{"compound": "α-Al2O3", "space_group": "R-3c", "system": "Mg on Al's site next to N on O's site, charge +1, spin 1/2, about C1 symmetry, nucleus: O with 1 N at 1.42 Å, 1 Mg at 1.95 Å and 2 Al at 1.97 to 2.15 Å, 1.42 Å from the atom with the most spin", "method": "HSE06 hybrid DFT", "smallest-magnitude principal value of the ¹⁷O hyperfine tensor [MHz]": 7.13, "intermediate-magnitude principal value of the ¹⁷O hyperfine tensor [MHz]": 10.9, "¹⁷O principal hyperfine coupling constant (largest in magnitude) [MHz]": -47.6, "core contribution to the ¹⁷O Fermi contact term [MHz]": 12.5}
{"compound": "monoclinic HfO2", "space_group": "P21/c", "system": "S on O's site next to W on Hf's site, charge -1, spin 3/2, on the O site with 3 Hf at a mean 2.08 Å, about C1 symmetry, nucleus: O with 1 W at 2.08 Å and 3 Hf at 2.08 to 2.19 Å, 2.08 Å from the atom with the most spin", "method": "HSE06 hybrid DFT", "smallest-magnitude principal value of the ¹⁷O hyperfine tensor [MHz]": -1.82, "intermediate-magnitude principal value of the ¹⁷O hyperfine tensor [MHz]": 2.89, "¹⁷O principal hyperfine coupling constant (largest in magnitude) [MHz]": -3.62, "core contribution to the ¹⁷O Fermi contact term [MHz]": 2.19}
{"compound": "baddeleyite (ZrO2)", "system": "Mg(Zr)–Nb(Zr) complex, charge -2, spin 1/2, about C1 symmetry, nucleus: O with 3 Zr at 2.13 to 2.27 Å and 1 Nb at 2.19 Å, 2.19 Å from the atom with the most spin", "method": "HSE06 hybrid DFT", "smallest-magnitude principal value of the ¹⁷O hyperfine tensor [MHz]": 3.21, "intermediate-magnitude principal value of the ¹⁷O hyperfine tensor [MHz]": 4.56, "¹⁷O principal hyperfine coupling constant (largest in magnitude) [MHz]": -5.31, "core contribution to the ¹⁷O Fermi contact term [MHz]": 1.09}